First-principles data

Au2AgIn (I-4m2) / DFT-r2SCAN / absorption cross section per unit volume of a small sphere in water from 400 to 700 nm: 18 μm²/μm³ / absorption cross section per unit volume of a small sphere in water from 700 to 1350 nm: 2.0 μm²/μm³
rhombohedral LaYGeS (R3m, rhombohedral) / r²SCAN+rVV10 / absorption cross section per unit volume of a small sphere in water from 400 to 700 nm: 16 μm²/μm³ / absorption cross section per unit volume of a small sphere in water from 700 to 1350 nm: 7.9 μm²/μm³